DFT results

SrGeSe2 (Pmc21) | AMSET without the carriers' screening of phonons (r²SCAN's bands fitted to HSE06's, with spin-orbit coupling) | μ_e (AMSET, 300 K): 65 cm²/(V s) | AMSET power factor at room temperature and optimal electron doping: 3.3 μW/(cm K²) | Seebeck coefficient calculated with AMSET at room temperature and an electron concentration of 10¹⁹ cm⁻³: -185 μV K⁻¹ | maximum figure of merit zT under electron doping at room temperature using an assumed lattice thermal conductivity: 0.09 | second-best-axis μ_n at room temperature computed with AMSET: 55 cm²/(V s) | polar optical phonon scattering rate of electrons in the pure crystal at room temperature: 76.9 per ps
yttrium nickel oxide YNiO3 (Pnma, orthorhombic) | r²SCAN | bulk modulus B: 198 GPa
Na4SnSe4 (P-421c) | r²SCAN+rVV10 | static ε_r: 8.2
cerium gold bismuth antimonide Ce3Au2Bi2Sb (P63/mmc, hexagonal) | r²SCAN+rVV10 | calculated VBM–CBM gap: 0.00 eV
calcium zinc oxide CaZnO2 (Pmc21, orthorhombic) | HSE06 | total magnetic moment per atom: 0.00 μ_B/atom
hafnium titanium nitride Hf2TiN2 (C2/m, monoclinic) | anisotropic Eliashberg theory in r²SCAN | anisotropic Migdal–Eliashberg critical temperature T_c calculated with r²SCAN: 1.0 K
ZnCdTeSe(01-15) slab (R3m, rhombohedral) | r²SCAN (remark: may be polar) | surface energy σ: 0.49 J m-2
Tb3InC (Pm-3m) | r²SCAN | volume: 24.1 A^3/atom